At the PBEsol ΔSCF on r²SCAN+rVV10 geometries level, a Sn atom (bonded to 4 N, and to O of the surface) of intact adsorbed Sn(NMe2)4 on clean MgO(100) surface (θ = 0.71 nm⁻²) (remark: not checked against measurements) shows a core-level Sn 3d5/2 binding-energy shift (relative to Sn bonded to 4 N in gaseous Sn(NMe2)4) of -0.57 eV.
At the PBEsol ΔSCF on r²SCAN+rVV10 geometries level, a Sn atom (in ClSn; bonded to Cl, and to 3 Ir of the surface) of reacted SnCl4 (split into ClSn (on Ir) and 3 × Cl (on Ir)) on Ir(111) slab with a p(2×2) array of O adatoms in threefold fcc positions (¼ monolayer) (θ = 0.98 nm⁻²) (remark: not checked against measurements; other products may be lower) shows a core-level Sn 3d5/2 binding-energy shift (relative to Sn bonded to 4 Cl in gaseous SnCl4, after adding the adsorbate-free surface's work function) of -3.48 eV.
At the PBEsol ΔSCF on r²SCAN+rVV10 geometries level, a Sn atom (in C2H7OSn; bonded to O and 2 C, and to O of the surface) of the adsorbed product of the step O-SnMe3* + H2O → O-SnMe2(OH)* + CH4 (earlier: SnMe4 binds at O-H and loses Me as CH4) on OH-terminated amorphous InGaZnO₄ (6.9 OH nm⁻²) (θ = 0.86 nm⁻²) (remark: not checked against measurements; one small patch, and a learned potential made the glass; the surface is metastable, as it has a lower form; the product may have lower forms) shows a core-level Sn 3d5/2 binding-energy shift (relative to Sn bonded to 4 C in gaseous SnMe4) of 0.41 eV.